{"formula": "RuRh3(110) slab", "sg": "P4/mmm, tetragonal", "case": "5.7 Å film", "xc": "SCAN+rVV10", "remark": "doubtful: it includes the strain energy of another functional's geometry", "surface energy per unit area [J m-2]": 3.17}
{"formula": "FeCo3Pd3", "sg": "Imm2", "xc": "EAM (force field)", "G_VRH [GPa]": 53.15, "Hill-averaged Young's modulus [GPa]": 145.3, "ν_VRH": 0.367, "longitudinal wave speed cL in a polycrystal [km/s]": 4.997, "transverse acoustic velocity vT in polycrystalline form [km/s]": 2.293, "Debye temperature from elastic constants [K]": 327.6}
{"formula": "CaPdZn2Ge", "sg": "C2, monoclinic", "case": "Al at the Zn position (AlZn) (5-fold site), 1 in 10", "xc": "SevenNet-l3i5 (machine-learned potential)", "substitutional energy [eV]": -0.36}
{"formula": "SrYCuS3(010) slab", "sg": "P2_1/m, monoclinic", "case": "5.8 Å film", "xc": "r2SCAN+D3(BJ)", "E_vac − E_CBM [eV]": 3.21}
{"formula": "hexagonal tungsten carbide", "sg": "P-6m2, hexagonal", "case": "S at the C position (SC), 1 in 18", "xc": "hybrid DFT (HSE06)", "remark": "doubtful: it includes the strain energy of another functional's geometry", "substitutional energy [eV]": 0.86}
{"formula": "HfTi4N4(001) slab", "sg": "I4/m, tetragonal", "case": "8.4 Å film", "xc": "EV93", "density of states N(E) averaged over approximately EF ± 0.2 eV [states/eV per atom]": 0.473}
{"formula": "VMoC", "sg": "P3m1, trigonal", "xc": "optB88-vdW", "density of states N(E) averaged over approximately EF ± 0.2 eV [states/eV per atom]": 0.495, "average electron speed at the Fermi level [10⁵ m/s]": 4.592}
{"formula": "MoPt6Ni5", "sg": "Cmmm, orthorhombic", "xc": "HSEsol", "density of states N(E) averaged over approximately EF ± 0.4 eV [states/eV per atom]": 0.436, "spin polarization around the Fermi energy [%]": -15.11, "largest local magnetic moment (spin contribution) [μB]": 1.057}
{"formula": "Y2Sc2AlN5", "sg": "C2/m, monoclinic", "xc": "DFT (r2SCAN)", "mean atomic volume [A^3/atom]": 12.1}
{"formula": "Ti4TaRu", "sg": "C2/m", "xc": "DFT (PBEsol)", "formation enthalpy [eV/atom]": -0.25}
{"formula": "FePtPd2Ni4", "sg": "Pmmm, orthorhombic", "case": "Au at the Ni position (AuNi) (next to 4 Ni, 4 Pd and 4 Pt), 1 in 16", "xc": "DFT (PBEsol)", "substitutional energy [eV]": 0.35}
{"formula": "Ru3Sn2S2", "sg": "R-3m, rhombohedral", "case": "neutral H at an interstitial site (H_i), 28-atom cell", "xc": "hybrid DFT (HSE06)", "density of states N(E) averaged over approximately EF ± 0.4 eV [states/eV per atom]": 0.525}